NiCoNb4 [P4/mcc, No. 124]; r2SCAN; elastic modulus c11 306 GPa; elastic modulus c12 168 GPa; elastic modulus c13 142 GPa; elastic modulus c33 333 GPa; elastic modulus c44 65.5 GPa; elastic modulus c66 29.0 GPa
CaCo(SeO4)2 [R-3]; r²SCAN+U; elastic modulus c15 4.3 GPa